Calculated properties

GdGaO3 in C2/m by GGA-PBEsol (remark: doubtful: the cell and its end members may not have kept one structure) => mixing enthalpy with respect to C2/m Ga2O3 and C2/m Gd2O3 127.2 meV/atom